Simulation summary

At the PBE level, tetragonal ZrTaC$_{2}$ in P4/mmm (under biaxial strain of +1.6% in the (001) plane) shows an out-of-plane strain normal to (001) of -0.594 %.